r2SCAN meta-GGA predicts that Ga2 In3 Rh1 (Immm, #71) (using the Mg₃RhGa₂ cell parameters) has a mean nearest-neighbor separation of 2.644 Å and a first-shell ⟨d⟩ at the In site of 3.121 Å.
r2SCAN meta-GGA gives Au1 Cl4 Cs5 (I4/mmm, #139) (using the Cs₅AuBr₄ cell parameters) a mean nearest-neighbor separation of 3.608 Å and a mean bond length between the Cl site and its 6 nearest neighbours of 3.646 Å.
r2SCAN meta-GGA gives Ca2 Cd1 Te3 (P3̄m1, #164) (using the Ca₂MgTe₃ cell parameters) a mean nearest-neighbor separation of 3.098 Å and a mean bond length between the Cd site and its 6 nearest neighbours of 3.049 Å.
r2SCAN meta-GGA gives YTi2 (R-3m) (on the lattice of YSc2) a mean nearest-neighbor separation of 3.089 Å and a mean bond length between the Ti site and its 12 nearest neighbours of 3.337 Å.
r2SCAN meta-GGA predicts that Cl5 Sb1 Sr4 (Immm, #71) (using the Ba₄SbCl₅ cell parameters) has a mean nearest-neighbor separation of 3.132 Å and a first-shell ⟨d⟩ at the Sr site of 3.246 Å.
r2SCAN meta-GGA predicts that Cu1 Ru2 Ta1 (I4̄m2, #119) (using the TaRu₂Pt cell parameters) has a mean nearest-neighbor separation of 2.751 Å and a mean bond length between the Cu site and its 12 nearest neighbours of 2.757 Å.
r2SCAN meta-GGA gives Au2 Sn2 Sr1 (I4/mmm, #139) (using the SrAu₂Al₂ cell parameters) a mean nearest-neighbor separation of 2.762 Å and a mean bond length between the Sn site and its 4 nearest neighbours of 2.676 Å.
r2SCAN meta-GGA gives Au1 Ni1 Pt1 Ta1 (I4̄m2, #119) (using the TaIrPtNi cell parameters) a mean nearest-neighbor separation of 2.714 Å and a mean bond length between the Au site and its 12 nearest neighbours of 2.726 Å.